DFT results

DFT (LDA) gives the (11-20) facet of MgZnO2 (R-3m, no. 166) (thickness t = 7.6 Å) a calculated electronic band gap of 0.5 eV. As measured, Mg0.5Zn0.5O (alloy) has a band gap of 4.5 eV (film, metastable solid solution). DFT (r2SCAN) predicts that the (101) facet of NiIn2 (I4/mcm, no. 140) (thickness t = 6.3 Å) has a calculated electronic band gap of 0.0 eV.